DFT results

1. B4V3 (Immm, No. 71), [100] axis strained uniaxially by -2%: PET-OMat-S (machine-learned potential) (remark: without LO-TO splitting) highest optical phonon frequency at Γ 892 1/cm
2. Ag2GeHgTe4 (I-4, No. 82), biaxial ε_∥ = -0.75%, (001) plane: PBEsol (remark: without LO-TO splitting) highest optical phonon frequency at Γ 208 1/cm